1. Sr$_{2}$ScAgF$_{8}$ [I4/mmm]: PBEsol theoretical direct band gap 3.098 eV
2. C$_{5}$N$_{4}$ [R3c], at 0.5 GPa: LC-ωPBE theoretical direct band gap 13.53 eV
3. LiF [Fm-3m], +1.6% isotropic strain within the (110) plane: HSE06 theoretical direct band gap 11.19 eV [measured: unstrained LiF (NaCl structure, Fm-3m): band gap = 13.6 eV]
4. pyrochlore Sc2Si2O7 [Fd-3m]: HSE06 theoretical direct band gap 5.783 eV